Calculated properties

According to r²SCAN, MoAu2 (Fd-3m, #227) has a density of 15.54 g/cm³, a mean distance to the nearest neighbour of 2.798 Å, a lattice constant a of 7.482 Å and a mean distance from the Au site to its 6 nearest neighbours of 2.645 Å.